Simulation summary

Compound	Space group	Case	Theory	Result
ScSbSe3	P21/m	+1% uniaxial strain along [100]	DD-RSH-CAM	computed energy band gap 1.20 eV
CrB-type niobium monoboride	-	+3% equibiaxial strain in (010)	r2SCAN+SOC	electronic DOS in a window of about ±0.2 eV centered on the Fermi energy 0.218 states/eV per atom; mean carrier speed at the Fermi energy 5.638 10⁵ m/s; strain energy 38.08 meV atom⁻¹; mean in-plane normal stress in the tension-positive convention 16.95 GPa